According to r2SCAN, Rb$_2$AgIn$_7$ (P-4m2) has a density of 5.94 g/cm³, an E$_{compound}$ − E$_{competing}$ phases of 37 meV/atom, an energy of cohesion of 2.30 eV per atom and a D(E$_F$) of 0.48 per eV per atom.
At the r²SCAN+rVV10 level, Ca$_2$CdSe$_3$ (C2/c) shows a calculated minimum direct band gap of 2.13 eV.
At the the study of a defect (r²SCAN+rVV10, against HSE06's band edges) level, an Al interstitial in monoclinic GaTe shows a ΔH$_f$ of the defect at E$_F$ = E$_{VBM}$ + E$_g$/2 in its most favorable growth limit of 2.28 eV and a ΔE$_f$ of the interstitial (E$_F$ at mid-gap, μ of the pure element) of 2.17 eV.
At the r²SCAN+rVV10 level, K$_2$MgSnTe$_4$ (I-42m) shows a density of 4.49 g/cm³, an E$_{compound}$ − E$_{competing}$ phases of -25 meV/atom and an energy of cohesion of 3.04 eV per atom.
At the r2SCAN level, MgTi$_3$Ni$_4$ (R-3m) shows a shear modulus of 58 GPa and a Young's modulus E of 153 GPa.
According to r2SCAN, CaMgAl (Imma) has a magnetic moment of 0.00 μ_B/atom.
According to an optimally tuned hybrid (PBE-based, with a spin-orbit correction), Lu$_4$Hf$_3$O$_{12}$ (P-1) has a calculated direct–fundamental bandgap difference (optimally tuned hybrid functional) of 0.00 eV.
According to PBEsol, the (102) surface plane of MgGa$_2$SiN$_4$ (I-42m) has an ionization potential (IP) of 5.20 eV.